- Ba$_3$SrNb$_2$O$_9$ (P6$_3$/mmc, hexagonal): r2SCAN shifted to the HSE06 gap long-wavelength index of refraction 1.96, electronic part of the relative permittivity (ε$_{el}$) 3.85, refractive index at 589 nm 2.00, long-wavelength refractive-index anisotropy 0.059, birefringence at 589 nm 0.065, Abbe value 35
- BaPb$_4$Cl$_{10}$ (R$\bar{3}$m, rhombohedral): r2SCAN shifted to the HSE06 gap + spin-orbit coupling long-wavelength index of refraction 2.05, electronic part of the relative permittivity (ε$_{el}$) 4.20, refractive index at 589 nm 2.13, long-wavelength refractive-index anisotropy 0.002, birefringence at 589 nm 0.001, Abbe value 19
- strontium hexafluorosilicate (Fm$\bar{3}$m, cubic): r2SCAN shifted to the HSE06 gap long-wavelength index of refraction 1.32, electronic part of the relative permittivity (ε$_{el}$) 1.73, refractive index at 589 nm 1.32, Abbe value 130, direct optical absorption onset E$_{onset}$ at 1 μm⁻¹ 10.19 eV, calculated onset–gap separation (E$_{onset}$ − E$_{gap}$) 0.87 eV
- C$_4$N$_4$Te (P2$_1$2$_1$2$_1$, orthorhombic): r2SCAN+rVV10 shifted to the HSE06 gap long-wavelength index of refraction 2.15, electronic part of the relative permittivity (ε$_{el}$) 4.64, refractive index at 589 nm 2.42, long-wavelength refractive-index anisotropy 0.354, birefringence at 589 nm 0.450, direct optical absorption onset E$_{onset}$ at 1 μm⁻¹ 2.27 eV